We ran r²SCAN+rVV10 on the reaction SiH2Cl2(g) → SiH2Cl* + Cl* (dissociative adsorption; SiH2Cl goes to the In adatom and Cl to the In rest atom) at an adatom and the nearest rest atom (bare In and bare In) on clean InN(0001)-(2×2) with In adatoms (in-plane supercell area 1.30 nm²) (remark: its electronic state is in doubt; the path was followed in a higher electronic state) and found that its zero-point vibrational contribution to the energy of reaction, with the separated reactants as the zero of energy and the product as the final state is -0.03 eV.

We ran r2SCAN on a substitutional O impurity in diamond (C) (total magnetic moment 1 μB for q = +1 and 0 μB for q = 0) (remark: the spin is unsure; may be a broken-symmetry spin state; such values missed their lab check) and found that its Franck–Condon relaxation energy in charge state +1 after a vertical transition from charge state 0 is 0.54 eV, its electron–phonon coupling strength (Huang–Rhys factor) in charge state +1, from the geometry of charge state 0 is 7.4, its effective phonon energy at charge +1, +1/0 configuration coordinate is 73 meV, its Franck–Condon relaxation energy in charge state 0 after a vertical transition from charge state +1 is 0.87 eV, its electron–phonon coupling strength (Huang–Rhys factor) in charge state 0, from the geometry of charge state +1 is 11 and its effective phonon energy at charge 0, +1/0 configuration coordinate is 78 meV.

We ran r2SCAN on an O atom (bonded to 4 Zn; 2.92 Å from the defect) at an O vacancy holding one H (charge -1; as H on metal; the missing O was bonded to 1 In and 3 Zn; nearest metals Zn at 1.9 Å, Zn at 2.0 Å, Zn at 2.1 Å, In at 2.6 Å and Zn at 3.1 Å) in amorphous In-Zn-O with In:Zn = 1:5 (remark: not checked against measurements; a learned potential made the glass; metals trap two of the electrons, and in HSE06 such forms are almost never as stable as charge +1; without the cell's charged background, about 0.2 eV higher per unit of positive charge; with the core hole its sign may differ) and found that its initial-state chemical shift of the O 1s binding energy from its mean in the defect-free film is -0.17 eV and its defect-induced initial-state shift in the O 1s binding energy of the same atom is -0.10 eV.

When the reaction SiH3Cl(g) → SiH2Cl* + H* (dissociative adsorption) at two top atoms that face each other across a trough (bare Si and bare Si) on H-terminated Si(110) except at the reaction site (in-plane supercell area 1.25 nm²) is calculated with transition-state theory on rev-vdW-DF2//r²SCAN+rVV10 (remark: r2SCAN+rVV10 missed its lab check on barriers), the log10 of the gas-surface reaction rate in s⁻¹ per free site at a reactant gas pressure of 1 Torr and 400 °C is 3.6, the log10 of the gas-surface reaction rate in s⁻¹ per free site at a reactant gas pressure of 1 Torr and 600 °C is 3.4, the log10 of the gas-surface reaction rate in s⁻¹ per free site at a reactant gas pressure of 1 Torr and 800 °C is 3.3 and the log10 of the gas-surface reaction rate in s⁻¹ per free site at a reactant gas pressure of 1 Torr and 1000 °C is 3.3.